At the r2SCAN+rVV10 level, Gd-doped polar orthorhombic ZrO2 (Pca2₁) with Gd on 6.25% of cation sites and charge-compensating vacancies on 1.56% of O sites (ε_xx = ε_yy = -3% referred to the polar phase's (001) plane, this phase's own lowest-energy orientation, one SQS realization, Zr30Gd2O63) shows a volume per cation site of 33.77 Å³ and a mean in-plane stress (positive if tensile) of -5.8 GPa.

According to transition-state theory on optB88-vdW//r2SCAN+rVV10, the reaction Hf(NMe2)4 → Hf(NMe2)3* + NMe2* (Hf(NMe2)4 = tetrakis(dimethylamido)hafnium) at a full inhibitor layer of diethyl sulfide (bound by Et2S → C2H5S* + C2H5*; 2.7 per nm²) on bare W(110) slab (supercell area 1.48 nm², p_gas = 10 Pa) (remark: not checked against measurements; the inhibitors move aside, over an unknown barrier; with estimated vibrations) has a log10 of the rate constant of the reaction from the adsorbed state in s⁻¹ (250 °C) of -15.8.

According to r2SCAN ΔSCF on r2SCAN+rVV10 geometries, a C atom (in C8H10O2Ru; bonded to O and Ru; one of 2 alike) of the adsorbed product of the step Ru(dmbd)(CO)3 → Ru(dmbd)(CO)2* + CO (dmbd = 2,3-dimethylbutadiene) on β-Si3N4(0001) with 6.0 NH2 and 6.0 NH per nm² (coverage 0.67 per nm²) (remark: not checked against measurements; the product may have lower forms) has a core-level C 1s binding-energy shift (relative to C bonded to O and Ru in gaseous Ru(dmbd)(CO)3) of -2.55 eV, an initial-state part of the C 1s shift (relative to C bonded to O and Ru in gaseous Ru(dmbd)(CO)3) of -1.57 eV and a final-state (screening) part of the C 1s shift (relative to C bonded to O and Ru in gaseous Ru(dmbd)(CO)3) of -0.98 eV.

At the HSE level, interstitial Cu in ZnO (most stable configuration on the diffusion path) (remark: a rival form or path lies close; not checked against measurements) shows a lowest principal value of the elastic dipole (positive if it expands the crystal) (charge +1, Fermi level at the valence band top) of 12.8 eV, a middle principal value of the elastic dipole (positive if it expands the crystal) (charge +1, Fermi level at the valence band top) of 13.6 eV and a highest principal value of the elastic dipole (positive if it expands the crystal) (charge +1, Fermi level at the valence band top) of 17.5 eV.

According to r²SCAN, InP (space group F-43m) doped with 3.1×10²⁰ cm⁻³ Si occupying 1.56% of the P sublattice (regular array of uncharged dopant atoms, r2SCAN+rVV10-optimized cell of the undoped host, spin-orbit effects omitted) (remark: not checked against measurements) has a number of free holes per dopant of 1.

At the r2SCAN with HSE06 band edges level, Nb on Ge's site in GeSi3 (P-4m2) (an ordered alloy, in the growth that favours it most, with chemical potentials relative to the elements of -1.6 eV for Nb and 0 eV for Ge) (remark: not checked against measurements) shows a formation energy with Fermi level at valence band top (charge +1) of 4.33 eV, a formation energy with Fermi level at valence band top (charge 0) of 4.65 eV, a formation energy with Fermi level at valence band top (charge -1) of 5.17 eV, a formation energy with Fermi level at valence band top (charge -2) of 6.71 eV and a formation energy with Fermi level in mid gap of 4.65 eV.

According to harmonic transition-state theory on optB88-vdW//rev-vdW-DF2, the reaction CoCp(CO)2* + H* → Co(CO)2* + CpH* on Si-terminated CoSi2(111) (remark: the same calculation in rev-vdW-DF2 missed its lab check on barriers; DFT didn't follow the whole path) has a log10 of the forward rate constant in s⁻¹ (200 °C, per site at unit coverages) of -0.4, a log10 of the forward rate constant in s⁻¹ (300 °C, per site at unit coverages) of 1.9, a log10 of the forward rate constant in s⁻¹ (400 °C, per site at unit coverages) of 3.6 and a log10 of the backward rate constant in s⁻¹ (300 °C, per site at unit coverages) of -4.3.

At the CCSD(T)//ωB97X-D3(BJ) level, the gas-phase reaction CH3CH2SH + cyclo[OSiH2OSiH2OSiH2] → CH3CH2SSiH2OSiH2OSiH2OH (second reactant: a molecular model of a siloxane ring of three Si; surface modeled: silica) (remark: not checked against measurements) shows a reaction enthalpy at 298 K of 26.3 kJ/mol.

At the ωB97M-V//ωB97X-D3(BJ) level, the reactant complex of the gas-phase oxidative addition Rh(EtCp)(CO) + NH3 → RhH(EtCp)(NH2)(CO) (multiplicity = 1) (remark: not checked against measurements) shows an enthalpy at 298 K relative to the separated reactants of -123.1 kJ/mol.

At the ωB97X-D3(BJ) level, the reactant complex of the gas-phase reaction Si(CH3)3(NHSi(CH3)3) + SiF(OH)(OSiH3)2 → Si(CH3)3(OSiF(OSiH3)2) + Si(CH3)3(NH2) (singlet; second reactant: a molecular model of a silanol beside a fluoride; surface modeled: silica) shows a Si-N distance (bond that the reaction breaks) of 1.76 Å, a Si-N Mayer bond order (bond that the reaction breaks) of 0.97, a H-O distance (bond that the reaction breaks) of 0.99 Å, a H-O Mayer bond order (bond that the reaction breaks) of 0.85, a Si-O distance (bond that the reaction forms) of 3.55 Å and a Si-O Mayer bond order (bond that the reaction forms) of 0.03.

At the rev-vdW-DF2 on r2SCAN+rVV10 geometries level, one Rh atom on free-standing monolayer h-BN with a single B vacancy, at 2% biaxial tension (remark: not checked against measurements; leaving the opening costs more) shows a barrier to pass through the sheet from where it lands of 2.04 eV.

According to ωB97M-V//ωB97X-D3(BJ), the gas-phase dissociation AsH(OMe)⁻ → As(OMe) + H⁻ (remark: not checked against measurements) has a dissociation energy at 0 K of 3.10 eV.

According to PBE0-D3(BJ)//ωB97X-D3(BJ), the product complex of the gas-phase silylation Mo((CH3)3CN)2(N(CH3)2)2 + SiH4 → Mo((CH3)3CN)2(N(CH3)2)(SiH3) + HN(CH3)2 (singlet) (remark: not checked against measurements) has an enthalpy at 298 K relative to the separated reactants of -13.2 kJ/mol.

According to scalar-relativistic r2SCAN, an isolated neutral Tc–Sn atom pair (lowest-energy spin-unrestricted solution found) has a net number of unpaired spins (0.9 Å apart) of 1, a net number of unpaired spins (1 Å apart) of 1, a net number of unpaired spins (1.1 Å apart) of 1, a net number of unpaired spins (1.2 Å apart) of 1, a net number of unpaired spins (1.3 Å apart) of 1 and a net number of unpaired spins (1.4 Å apart) of 1.

At the r2SCAN ΔSCF level, the Cl–Si complex (Cl_O–Si_Al) in corundum (Al2O3) (charge 0, atom: Cl with 3 Al at 2.12 to 2.21 Å and 5 O at 2.64 to 2.70 Å, part of the defect) (remark: such values missed their lab check, which had only other elements) shows a core-level Cl 2p binding-energy shift (relative to Cl on O's site at charge +1) of -1.20 eV, an initial-state part of the Cl 2p shift (relative to Cl on O's site at charge +1) of -1.23 eV and a final-state (screening) part of the Cl 2p shift (relative to Cl on O's site at charge +1) of 0.03 eV.

According to transition-state theory on r2SCAN+rVV10 (no better than guessing on published processes), the initial uptake of tricarbonyl(trimethylenemethane)ruthenium after the inhibitor HCOOH (100 Pa; a full layer wherever it stays) on uncovered TiN(100) vs. amorphous Si3N4 functionalized with NH2 at 4.3/nm² and NH at 4.3/nm² (precursor pressure of 10 Pa) (remark: this method missed its lab check on sticking probabilities; first steps on ideal surfaces, not a film's selectivity; one patch of a glass that a learned potential made; the limits are for a further step that takes 1 s or no time; the slab has a lower form; this approach missed its lab check on selectivity; uptake on Si3N4 is rough; uptake on TiN(100) is rough) has a lower limit of log10 of the uptake rate on TiN(100) over that on Si3N4 (150 °C) of -11.7, a lower limit of log10 of the uptake rate on TiN(100) over that on Si3N4 (250 °C) of -9.5, a lower limit of log10 of the uptake rate on TiN(100) over that on Si3N4 (350 °C) of -7.9, a upper limit of log10 of the uptake rate on TiN(100) over that on Si3N4 (150 °C) of -3.2, a upper limit of log10 of the uptake rate on TiN(100) over that on Si3N4 (250 °C) of -0.6 and a upper limit of log10 of the uptake rate on TiN(100) over that on Si3N4 (350 °C) of -0.5.